First-principles data

r2SCAN run on amorphous phase of In-Ga-Zn-O with 1:1:4 cation stoichiometry, Zn atom (bonded to 4 O; 2.42 Å from the defect) at interstitial H (charge +1; as a hydroxyl; nearest metals Zn at 2.3 Å, Zn at 2.4 Å, Zn at 2.4 Å, In at 2.5 Å and Zn at 2.6 Å) (remark: not checked against measurements; a learned potential made the glass; includes a lasting rearrangement of the glass; without the cell's charged background, about 0.2 eV higher per unit of positive charge; with the core hole its sign may differ) finished: initial-state Zn 1s binding energy relative to the average for zinc in the defect-free film = 0.01 eV, Zn 1s binding energy shift in the initial-state approximation, relative to the same atom without the defect = 0.21 eV
one-shot HSE06 on r²SCAN+rVV10 orbitals and geometries run on freestanding (010)-oriented monoclinic Hf0.5Zr0.5O2 (P21/c) thin film with a thickness of 6 cation layers, clean slab, biaxial strain ε = +1.5%, Hf planes alternating with Zr planes (remark: not checked against measurements) finished: γ_surf (mean of both faces, relative to the equally strained crystal) = 1.45 J m⁻², E − E_bulk(monoclinic P21/c, unstrained) = 419.5 meV per cation, bulk energy difference ΔE (equally strained parent crystal minus unstrained monoclinic P21/c) = 5.7 meV per cation
ωB97M-V//ωB97X-D3(BJ) run on gas-phase unimolecular decomposition of the HCOF cation to FCO + H⁺ (remark: not checked against measurements) finished: dissociation energy at 0 K = 5.56 eV
ωB97M-V//ωB97X-D3(BJ) run on gaseous ZnCp, name: (cyclopentadienyl)zinc (remark: not checked against measurements) finished: vertical ionization energy = 7.82 eV, first adiabatic ionization energy = 7.47 eV, vertical EA = 1.21 eV, adiabatic electron affinity = 1.81 eV, anion VDE = 2.75 eV
HISS run on vacant O site with 2 N occupying 2 adjacent O sites, near the amorphous HfO2/amorphous InGaZn4O7 interface, 0.6 Å deep in a-InGaZn4O7, measured from interface 1 (remark: one site in one model; the defect moves or rebonds away from this site; includes a wider rearrangement of the stack; the same calculation in HSE06 missed its lab check) finished: (+4/+2) charge transition level above the VBM of amorphous InGaZn4O7 = 1.58 eV
r²SCAN molecular dynamics run on bare MgO(100) surface, one impact of a neutral 35 eV Ar atom, incident along the normal, on a line that passes 1.09 Å from O at the top and 1.11 Å from Mg at the top, slab at 0 K, depths below the host's highest atom, negative above it (remark: one trajectory, not a mean) finished: projectile d_NN (t = 0.7 fs) = 4.06 angstrom, projectile d_NN (t = 5.5 fs) = 3.46 angstrom, projectile d_NN (t = 10.4 fs) = 2.87 angstrom, projectile d_NN (t = 15.2 fs) = 2.31 angstrom, projectile d_NN (t = 20.3 fs) = 1.83 angstrom, projectile d_NN (t = 24.6 fs) = 1.60 angstrom
PBEsol ΔSCF on r²SCAN+rVV10 geometries run on α-cristobalite SiO2(101) surface with 4.9 single silanol groups per nm², C atom (in C2H5Zn; bonded to 3 H and C) of the adsorbed product of the step O-SiMe3* + ZnEt2 → O-ZnEt* + SiMe3Et (earlier: SiMe3(NMe2) binds at O-H and loses NMe2 as HNMe2), adsorbed at a surface density of 0.61 × 10¹⁴ per cm² (remark: its lab check passed, but had no case like this; the product may have lower forms) finished: C 1s XPS peak position on a binding-energy scale zeroed at the adsorbate-free surface's vacuum level and calibrated with one measured line = 290.15 eV
r²SCAN with a full core hole run on amorphous phase of In-Ga-Zn-O with 4:2:3 cation stoichiometry, O atom (neighbours Zn at 2.05 Å (which has 4 O), In at 2.14 Å (5 O), In at 2.17 Å (6 O), In at 2.27 Å (5 O); 2.54 Å from the defect) at an O vacancy (charge 0; the missing O was bonded to 3 In and 1 Zn; nearest metals In at 1.7 Å, In at 2.1 Å, Zn at 2.4 Å, In at 2.7 Å and Zn at 3.1 Å) (remark: such values missed their lab check; a learned potential made the glass; it may ionize in a larger cell) finished: defect-induced shift of the same atom's O K-edge onset = -0.19 eV, O K-edge XAS centroid shift vs. the same atom in the defect-free structure = 0.15 eV
optB88-vdW//r²SCAN+rVV10 run on clean (0001) facet of Ru, reaction [C6H15O3Si]* + Hf(OtBu)4 → OtBu* + [C6H15O3Si]Hf(OtBu)3* (Hf(OtBu)4 = tetrakis(tert-butoxo)hafnium) at a full inhibitor layer of trimethoxy(propyl)silane (bound by Si(nPr)(OMe)3 → SiC6H15O3* + ½ H2; 1.9 per nm²), less one molecule per cell,, lateral cell area: 1.57 nm² (remark: not checked against measurements; other bonds change too) finished: reaction energy from the separated reactants to the adsorbed products = -1.78 eV
r2SCAN run on 2H-WS2 (P63/mmc), C on S's site next to interstitial H, 2H polytype, at the measured lattice, charge -1, C3v symmetry, local vibrational mode: the 3rd highest of 4 finished: change in harmonic wavenumber upon deuteration at the defect's H site = -24.2 1/cm, H/D wavenumber ratio in the harmonic approximation on deuteration of the defect = 1.038, harmonic isotope shift ν(¹³C) − ν(¹²C) for substitution of the defect C atom = -22.5 1/cm
scalar-relativistic LDA run on isolated neutral B–Ne atom pair, zero of energy at infinitely separated atoms, lowest electronic state obtained (remark: not checked against measurements) finished: interatomic potential at 0.6 Å = 85.75 eV, interatomic potential at 0.7 Å = 47.34 eV, interatomic potential at 0.8 Å = 26.66 eV, interatomic potential at 0.9 Å = 15.46 eV, interatomic potential at 1 Å = 9.301 eV, interatomic potential at 1.1 Å = 5.861 eV
a collision-limit estimate on r²SCAN-D4//PBE0-D3(BJ) run on gas-phase reaction Ta(NtBu)H3 → Ta(NtBu)H2 + H (remark: not checked against measurements) finished: log10 of the upper-bound first-order rate constant (s⁻¹) in the high-pressure limit at 200 °C = -18.9, log10 of the upper-bound first-order rate constant (s⁻¹) in the high-pressure limit at 300 °C = -12.6, log10 of the upper-bound first-order rate constant (s⁻¹) in the high-pressure limit at 400 °C = -8.1
ωB97M-V//ωB97X-D3(BJ) run on the gas-phase dissociation Hf(EtCp)⁺ → Hf⁺ + EtCp (remark: not checked against measurements; a ground state's spin is unsure; spin-contaminated; an atom's spin-orbit lowering may be too small) finished: dissociation energy at 0 K = 4.79 eV
RPBE//r²SCAN+rVV10 run on initially bare (-111)-oriented monoclinic HfO2 with 3.1 × 10¹⁴ S atoms/cm² incorporated in place of O, lateral cell area of 1.31 nm² finished: E_vac(modified) − E_vac(unmodified), each relative to the potential deep in the slab = 0.91 eV
LAK + Landauer transport run on Σ51 (117)[1-10] symmetric tilt grain boundary in rock-salt TiN (remark: the same calculation in r2SCAN missed its lab check on pure metals' clean boundaries) finished: resistance-area product = 1.82 fΩ m², average reflection probability R = 67.9 %, Landauer conductance divided by cross-sectional area = 0.3738 ×10¹⁵ S/m²
rev-vdW-DF2 with HSE06 band edges run on cubic BAs, Fe(i) center, chemical potentials referenced to the elemental phases (remark: a lower state may be missing; not checked against measurements) finished: defect formation energy E^f for a mid-gap Fermi level = 3.11 eV, thermodynamically stable charge state at E_F = E_VBM + E_g/2 = 0.00 e
ωB97M-V/SMD//B3LYP-D4 run on fifth transition state in the aqueous cleavage of the Ge-O bond of GeF3-OSiH3 (a cluster model of SiGe's oxide) by HF, 3 further explicit waters, etchant at 1 mol/L, associative path; at this point: Ge-O breaks finished: WBI of the Ge–O bond to the leaving group = 0.05, IAO charge on the central Ge atom = 1.90 e, intrinsic atomic orbital (IAO) charge of the departing oxygen = -0.86 e
transition-state theory on RPBE//r²SCAN+rVV10 run on otherwise bare GaP(001)-(2×4) with surface heterodimers, reaction H2(g) + CH3* → H* + CH4(g) (exchange with a surface group; the molecule's H atom bonds to the surface group's C atom, and the rest of the molecule stays on the surface) at a surface Ga atom, neighbouring P site occupied by H, cell area 2.36 nm² (remark: not checked against measurements) finished: lg(r/s⁻¹) per free surface site, gas → TS, 1 Torr, 400 °C = -10.6, lg(r/s⁻¹) per free surface site, gas → TS, 1 Torr, 550 °C = -8.0, lg(r/s⁻¹) per free surface site, gas → TS, 1 Torr, 700 °C = -6.1
r²SCAN+rVV10 run on non-polar orthorhombic HfO2 (space group Pbcn) co-doped with 3.12 cat.% Al and 3.12 cat.% Ta, fully relaxed, single Hf30AlTaO64 SQS (remark: not checked against measurements) finished: minimum pseudocubic lattice parameter = 4.882 angstrom, length of the middle pseudocubic axis = 5.183 angstrom, longest pseudocubic lattice parameter = 5.694 angstrom
HSE06-D3(BJ)//r²SCAN+rVV10 run on otherwise clean Si0.5Ge0.5(001)-2×1, strained to the lattice of Si (−2.0%), reaction BH2* → BH* + H* (decomposition of an adsorbed fragment; the group's H moves to a surface Si atom that is three or more bonds from its site, and its B atom bonds to a surface Si atom that is two bonds from its site) at the two atoms of one dimer (Si-BH2 and Si-H), 2.36 nm² cell (remark: r2SCAN+rVV10 missed its lab check on barriers; a state with two lone dangling bonds may have a lower, spin-polarized form; one random arrangement of the alloy; the surface rearranged as it relaxed) finished: energy barrier = 2.39 eV, reverse activation energy = 2.56 eV
r²SCAN+rVV10 run on unsupported monoclinic θ-Al2O3(010) film (C2/m, 10 cation layers), hkl relative to a 11.8 Å × 2.9 Å × 5.6 Å cell, unpassivated (remark: the same calculation in HSE06 missed its lab check; the k-mesh can miss a band edge) finished: IE from the bulk valence band edge (two-face mean) = 7.55 eV
RPBE at r²SCAN's lattice run on c-Si, Ge(Si)-H(i) complex, charge -1, C3v symmetry, local vibrational mode: the 2nd highest of 2, a bend or wag of H across its bond to Si, 2-fold degenerate finished: harmonic wavenumber for a supercell of 64 lattice sites with single-k-point sampling = 773 1/cm
r²SCAN+rVV10 run on 3-atom Al cluster on bare distorted cubic TaN(100), most stable configuration found, no reaction with the surface (remark: this method missed its lab check; the slab's magnetism may be an artefact; a soft, vacancy-free slab, unlike the real crystal) finished: per-atom dissociation energy of the supported cluster into isolated adatoms = 0.15 eV, formation energy per atom with respect to bulk metal = 0.21 eV, binding energy per atom relative to free atoms (positive = bound) = 3.53 eV
binary-encounter-Bethe (BEB) theory on Hartree-Fock orbitals with an ωB97M-V threshold run on gaseous c-C6H12, name: cyclohexane (remark: not checked against measurements) finished: Maxwell-averaged electron ionisation rate coefficient ⟨σv⟩ at T_e = 2 eV = 2.5e-16 m³/s, Maxwell-averaged electron ionisation rate coefficient ⟨σv⟩ at T_e = 3 eV = 2.4e-15 m³/s, Maxwell-averaged electron ionisation rate coefficient ⟨σv⟩ at T_e = 5 eV = 1.8e-14 m³/s, Maxwell-averaged electron ionisation rate coefficient ⟨σv⟩ at T_e = 10 eV = 1e-13 m³/s
PBEsol run on C54 TiSi2 with P substituted on Si sites at the (131) twin boundary, one impurity atom per 0.73 nm², a being the shortest cell edge and c the longest (remark: not checked against measurements) finished: segregation energy at the most stable site, relative to a substitutional site in bulk TiSi2 (negative = favorable segregation) = -0.08 eV
harmonic transition-state theory on optB88-vdW//rev-vdW-DF2 run on surface reaction Mo(CH3)Cl3(ads) + H(ads) → MoCl3(ads) + CH4(ads) on Mo(110) (remark: the same calculation in rev-vdW-DF2 missed its lab check on barriers; probably too high; only an estimate, as no saddle converged; further bonds break past the saddle) finished: lg(k_rev/s⁻¹) at 300 °C, site-normalised, unit coverages = 8.7
r²SCAN with semicore states run on amorphous In-Ga-Zn oxide (In:Ga:Zn = 5:1:3), Zn atom (bonded to 4 O at 1.88 to 2.27 Å), defect-free, quenched sample 2 (remark: such values missed their lab check; a learned potential made the glass) finished: ⁶⁷Zn quadrupole coupling constant (C_Q) = 42.9 MHz
r²SCAN-D4//ωB97X-D3(BJ) run on gas-phase dissociative ionization e⁻ + TiCl4(NMe3) → TiCl4⁺ + NMe3 + 2 e⁻ (remark: not checked against measurements) finished: reaction threshold energy from thermochemistry at 0 K = 11.77 eV
transition-state theory on CCSD(T)//PBE0-D3(BJ) run on gas-phase reaction Sr(NEt2)2 → SrH(NEt2) + EtN=CHMe (remark: not checked against measurements; the saddle lies below the separated products) finished: log10 of the high-pressure-limit unimolecular rate constant k∞ in s⁻¹ at 200 °C = 2.0, log10 of the high-pressure-limit unimolecular rate constant k∞ in s⁻¹ at 300 °C = 4.8, log10 of the high-pressure-limit unimolecular rate constant k∞ in s⁻¹ at 400 °C = 6.1
scalar-relativistic PBE0 run on isolated neutral Se–Ir atom pair, zero of energy at infinitely separated atoms, lowest electronic state obtained (remark: not checked against measurements) finished: interatomic potential at 0.8 Å = 539.1 eV, interatomic potential at 0.9 Å = 331.3 eV, interatomic potential at 1 Å = 205.9 eV
HSE06 run on substitutional aluminum on the hafnium site in a monoclinic HfO2(010) capacitor with two W(110) electrodes and 5.6 extra oxygen atoms per square nanometer, 3.0 angstrom from the electrode's outer atomic plane at interface no. 1, inside monoclinic HfO2, bonding partners 6 O, 9.4×10¹³ per square centimetre (remark: one site in one model; a hybrid's energy for a metal is a doubtful reference; not checked against measurements) finished: E^f with the electron chemical potential at the electrode Fermi level, referred to elemental fcc Al and hcp Hf = 1.92 eV
r²SCAN + a wind-force scattering model run on TaSi2 (P6222), migration of a lattice Si atom into a neighboring V_Si site, hop length 2.83 Å, hop vector (0.32, -0.37, 0) in units of the lattice vectors a, b, c (remark: this method missed its lab check; the calculated sign isn't robust; its sign is often wrong in transition metals) finished: electromigration wind-force coefficient K, Z*_wind × ρ, with j parallel to the jump vector (negative = force in the direction of electron flow) = -19 μΩ-cm